orthorhombic SrGeS2 (Pmc2_1), temperature: 600 K | r2SCAN | lattice thermal conductivity 1.2 W/(m K) | isotopically pure lattice thermal conductivity 1.2 W/(m K) | lattice thermal conductivity in 100 nm grains 1.1 W/(m K) | lattice thermal diffusivity 0.70 mm²/s | isochoric heat capacity 1.73 MJ/(m³ K) | heat capacity weighted anharmonic linewidth percent of frequency 7.9